Calculated properties

GGA-PBE run on wurtzite AlP in P63mc (remark: without LO-TO splitting) finished: ω_max(Γ) = 425 cm-1
GGA-PBEsol run on GaAl2Sb3 in P3m1, +0.8% biaxial strain in the (10-10) plane (remark: without LO-TO splitting) finished: ω_max(Γ) = 317 cm-1
GFN1-xTB (tight binding) run on Si2GeSn in P3m1, at 2 GPa (remark: without LO-TO splitting) finished: ω_max(Γ) = 456 cm-1
rev-vdW-DF2 run on ω-elemental tantalum (remark: without LO-TO splitting) finished: ω_max(Γ) = 150 cm-1
GGA-PBEsol run on indium digermanate (In2Ge2O7) in Fd-3m, No. 227 (remark: without LO-TO splitting) finished: ω_max(Γ) = 782 cm-1
PET-MAD-S 1.6 (machine-learned potential) run on HfTaVC3 in C2/c, No. 15 (remark: without LO-TO splitting) finished: ω_max(Γ) = 717 cm-1
PET-MAD-S 1.6 (machine-learned potential) run on PbSi3C4 in Pmm2, No. 25, same cell size and shape as SnSi3C4 (remark: without LO-TO splitting) finished: ω_max(Γ) = 888 cm-1
PET-OMat-S (machine-learned potential) run on ordered Ge0.75Sn0.25 in C2/m, No. 12 (remark: without LO-TO splitting) finished: ω_max(Γ) = 259 cm-1